Li11Ta3O9F4 in Cm / r2SCAN+rVV10 with independent particles and HSE06's gap, at long wavelengths / static birefringence Δn (IPA): 0.305 / n(0) (IPA): 1.99